[r2SCAN+rVV10] Ta(110) with Zr on 1/4 of the lattice sites of the first layer (remark: the slab's magnetism may be an artefact; the added element's arrangement is assumed): d-band centre of top-layer Ta relative to the Fermi level = 1.26 eV, d-band centre of top-layer Zr relative to the Fermi level = 1.73 eV